The (120) surface of Mg2AuTaO6 (P21/m) was studied in r²SCAN (remark: perhaps lowered by a distortion), where its surface energy equals 1.1 J/m². The (001) surface of AgInAl4Te8 (C2) was studied in r²SCAN, where its surface energy equals 0.4 J/m². The (10-10) surface of Mn3WO6 (R-3) was studied in r²SCAN, where its surface energy equals 1.1 J/m². The (100) surface of Pb3Sn (P-4m2) was studied in r²SCAN, where its surface energy equals 0.4 J/m². Within r²SCAN, the (110) surface of EuRuB4 (Pbam) is found to have a surface energy of 2.4 J/m². The (110) surface of ordered Mg0.875Cd0.0625Zn0.0625O (P4/mmm) was studied in r²SCAN, where its surface energy equals 2.0 J/m². Within r2SCAN+rVV10, the (101) surface of BaLaCuTe3 (Pnma) is found to have a surface energy of 0.5 J/m². The (102) surface of ordered Hg0.25Cd0.75Te (I-42m) was studied in r2SCAN+rVV10, where its surface energy equals 0.3 J/m².